Calculated properties

[rev-vdW-DF2//r²SCAN+rVV10] clean Ir(100) surface after uptake of 6.8 O atoms/nm², removal of one surface atom as IrO3(g), periodic surface cell, 1.18 nm² in area (remark: not checked against measurements; an upper bound): ΔE_rem (minimum over sites found, any ligands supplied by the surface) = 6.66 eV
[r²SCAN+rVV10] clean Nb(110) surface after uptake of 19.6 F atoms/nm², removal of one surface atom as NbF5(g), periodic surface cell, 0.92 nm² in area (remark: not checked against measurements; a rebuilt layer, which a real surface needn't reach; an upper bound): ΔE_rem (minimum over sites found, any ligands supplied by the surface) = 0.79 eV